Calculated properties

Compound	Symmetry	Functional	Remark	RbCl–RbBr mixing energy (Fm-3m endmembers as reference) [meV/atom]
tetragonal ordered RbBr0.5Cl0.5	P4/mmm	r2SCAN	doubtful: it includes the strain energy of another functional's geometry	9.527